Calculated properties

Task: estimate the PBEsol result for Sc2GaAl3N6 (Cm) (+0.5% uniaxial strain along [100]).
Answer: orientationally averaged effective hole mass (harmonic average) 0.547 m₀, strain energy 0.184 meV per atom and stress along the uniaxial loading direction (positive for tension) 1.352 GPa

Task: estimate the PBE result for alpha-Ga2O3 (R-3c) (+1.5% uniaxial strain along [1-100]) (remark: doubtful).
Answer: orientationally averaged effective hole mass (harmonic average) 1.399 m₀

Q: What does PBEsol+D3(BJ) give for InAl$_{3}$O$_{6}$ (R$\bar{3}$, rhombohedral)?
A: The orientationally averaged effective hole mass (harmonic average) is 1.969 m₀.

Task: estimate the PBEsol result for Ge$_{2}$Zr$_{3}$O$_{10}$ (R$\bar{3}$m, rhombohedral) (at 2 gigapascals).
Answer: orientationally averaged effective hole mass (harmonic average) 1.031 m₀